Calculated properties

Q: What does LAK on r²SCAN geometries give for an O atom (neighbours Ga at 1.92 Å (which has 4 O), Zn at 1.98 Å (4 O), In at 2.27 Å (4 O), In at 2.33 Å (6 O); 3.16 Å from the defect) at an O vacancy (charge +1; the missing O was bonded to 1 In, 1 Ga and 1 Zn; nearest metals In at 2.3 Å, Zn at 2.3 Å, Ga at 2.6 Å, Zn at 3.2 Å and Zn at 3.4 Å) in amorphous InGaZnO4 of low density (5.53 g/cm³) (remark: a learned potential made the glass; it may ionize in a larger cell)?
A: The net s spin on the atom (in its PAW sphere) is 0.008 electrons and the net p spin on the atom (in its PAW sphere) is 0.043 electrons.